| Compound | Case | Method | Remark | Result |
|---|---|---|---|---|
| Mg at the Cu Σ11 (332) symmetric tilt GB with [1-10] tilt axis (fcc) | solute coverage of one atom per 1.20 nm² | r²SCAN | only its sign was checked against measurements | Δ(2γ_int) per solute atom in the Rice-Wang model, solute at its most stable site on either fracture surface (negative = embrittling) -0.27 eV; areal change in separation energy caused by the solute, for the most favorable site on either fracture surface -0.04 J/m^2 |
| Mn solute at the Σ9(221)[1-10] STGB in bcc Mo | solute coverage of one atom per 0.89 nm² | GGA-PBEsol | only its sign in r2SCAN was checked against measurements | Δ(2γ_int) per solute atom in the Rice-Wang model, solute at its most stable site on either fracture surface (negative = embrittling) 0.71 eV |